DFT results

Crystal, Space group, Method, Average distance from Ga to its 6 nearest neighbors [Å]
La7GaO12, P1, PBEsol, 2.161